Q: What does optPBE-vdW give for Au4AgSn3 (Pmm2)?
A: The average volume per atom is 23.5 Å³/atom.